compound; symmetry; case; functional; remark; result
Pb6STeSe4; Cm, no. 8; -; r2SCAN; -; energy of mixing from Pb6STe5 and Pb6SSe5 in the C2/m structure 4.675 meV/atom
Ca3Bi2Sb; P6_3/mcm, no. 193; -; PBEsol; without LO-TO splitting; highest zone-center phonon 179 cm-1
Ba2CuO3; Immm; Ti substituting for Ba, 1 in 10; r2SCAN; doubtful: two programs disagree under PBEsol; "density of states within about 0.4 eV of the Fermi level 0.109 states/eV per atom; net spin moment of the cell 1 μB; largest spin moment on one atom 0.535 μB"
MgRu2B2; P4/mbm, no. 127; -; r2SCAN; -; "lattice constant a 6.074 Å; lattice constant c 2.869 Å"
KMnCO3F; P-6c2; neutral K vacancy, 42-atom cell, from the pure elements; r2SCAN; not the ground state; formation energy 3.41 eV
VPdTe4; Cm, no. 8; two-dimensional (2D) nanosheet, N = 2 layers; optB86b-vdW; -; magnetic moment 0.13 μB/atom
Ca2Pt2In(010); C2/c, no. 15; 11.3 Å thin film; r2SCAN+SOC; doubtful: it includes the strain energy of another functional's geometry; surface energy 0.97 J/m2
Li2TiF6; P-31m, no. 162; fluorine-site oxygen (OF), 5.56% O doping; PBEsol; -; "lattice constant a 4.900 Å; lattice constant c 4.432 Å; mean distance from the doped site to its 3 nearest neighbours 2.001 Å; change in volume per atom 0.608 %"